α-cristobalite SiO2(101) at a hydroxyl coverage of 4.9 nm⁻² (one OH per silanol Si), reaction O-Ta(OEt)4* + H2O → O-Ta(OH)(OEt)3* + EtOH (co-reactant's ligand exchange; following O-H* + Ta(OEt)5 → O-Ta(OEt)4* + EtOH; the grafted Ta is bonded to one O and one OH of the surface), computational cell spanning 1.63 nm^2 | HSE06-D3(BJ)//r²SCAN+rVV10 (remark: r2SCAN+rVV10 missed its lab check on barriers; the path ends above the lowest product, and the step's own rise may be far lower) | effective barrier with desorption included (largest climb from any state to a later one along the reaction path): 1.34 eV